CCSD(T)//ωB97X-D3(BJ) gives dissociative electron attachment to gas-phase PH producing P⁻ and H (remark: not checked against measurements) a thermochemical threshold energy at 0 K of 2.31 eV.

r²SCAN on HSE06 geometries gives Pt on Zn's site in wurtzite ZnO (space group P63mc) (charge +1, spin 1/2, about Cs symmetry, nucleus: Zn with 4 O at 1.96 to 1.97 Å, 3.51 Å from the atom with the most spin, mean of 2 alike) (remark: the isotropic part lacks core polarization) an isotropic ⁶⁷Zn hyperfine coupling a of -0.44 MHz and an axial ⁶⁷Zn hyperfine coupling b (A∥ = a + 2b) of 0.85 MHz.